Crystal, Symmetry, Method, Result
EuRuGa2, Cmcm, r²SCAN, energy above competing phases 75 meV/atom; states at Fermi level 0.72 per eV per atom
Be2Li10O7, P-1, GGA-PBE, energy above competing phases 34 meV/atom
TlAgF6, P-1, r²SCAN, energy above competing phases 36 meV/atom
Ta3Ti2C3Br, P-3m1, r²SCAN, energy above competing phases 38 meV/atom; cohesive energy 7.28 eV/atom; states at Fermi level 0.29 per eV per atom